Calculated properties

Task: estimate the r²SCAN+rVV10 result for V2Re2C (P-3m1) (partner: Ru(0001)).
Answer: work of adhesion to Ru(0001) (r2SCAN+rVV10) 6.82 J/m^2